DFT results

According to DFT (PBEsol), NaPbIrH6 [P3m1] (remark: without LO-TO splitting) has a highest Γ-point phonon frequency of 2019 1/cm.